Calculations on a free-standing ZrO2 slab (parent phase: monoclinic P21/c, orientation: (-101), cation layers: 8) (double-sided HF adsorption, 1 per side per 35 Å² cell) with r²SCAN+rVV10 (remark: not checked against measurements) yield a longitudinal surface stress along the 5.23 Å edge of the surface cell (negative if compressive) of 0.58 N/m, an in-plane surface stress normal to the 5.23 Å lattice vector (positive = tensile) of 2.15 N/m and a magnitude of the shear component of the surface stress along the 5.23 Å axis of 0.01 N/m.